Calculations on triclinic Sr3Si2B6O16 in #2 with r²SCAN yield a mean phonon frequency (Sr) of 130 cm-1, a mean phonon frequency (Si) of 605 cm-1, a mean phonon frequency (B) of 863 cm-1 and a mean phonon frequency (O) of 552 cm-1.
Calculations on AcCl3 in P63/m with r2SCAN+rVV10 yield a mean phonon frequency (Ac) of 86 cm-1 and a mean phonon frequency (Cl) of 169 cm-1.
With r2SCAN+rVV10, we obtain for BiSeCl in Pnma a mean phonon frequency (Bi) of 75 cm-1, a mean phonon frequency (Se) of 144 cm-1 and a mean phonon frequency (Cl) of 149 cm-1.
Calculations on monoclinic Ba2Cu2Te2S in #12 with r2SCAN+rVV10 yield a mean phonon frequency (Ba) of 84 cm-1, a mean phonon frequency (Cu) of 92 cm-1, a mean phonon frequency (Te) of 99 cm-1 and a mean phonon frequency (S) of 221 cm-1.
With r²SCAN, we obtain for Na3As-type trilithium phosphide a mean phonon frequency (Li) of 332 cm-1 and a mean phonon frequency (P) of 223 cm-1.
With r²SCAN, we obtain for La5O2NS4 in C2/m a mean phonon frequency (La) of 126 cm-1, a mean phonon frequency (O) of 340 cm-1, a mean phonon frequency (N) of 389 cm-1 and a mean phonon frequency (S) of 209 cm-1.
Calculations on orthorhombic K2PdBrCl3 in #38 with r2SCAN+rVV10 yield a mean phonon frequency (K) of 113 cm-1, a mean phonon frequency (Pd) of 150 cm-1, a mean phonon frequency (Br) of 107 cm-1 and a mean phonon frequency (Cl) of 173 cm-1.
Calculations on tetragonal UFe4Al8 in #139 with r²SCAN yield a mean phonon frequency (U) of 98 cm-1, a mean phonon frequency (Fe) of 214 cm-1 and a mean phonon frequency (Al) of 276 cm-1.